First-principles data

elemental silicon-I, H–Zn defect pair (Hᵢ–Zn_{Si}), charge 0, spin 1/2, about C1 symmetry, nucleus: Zn with 1 H at 1.75 Å and 3 Si at 2.33 to 2.39 Å, part of the defect, 2.39 Å from the atom with the most spin by DD-PBE0 on HSE06 geometries (remark: probably depends on the cell's size) => local spin population from Voronoi analysis 0.090 electrons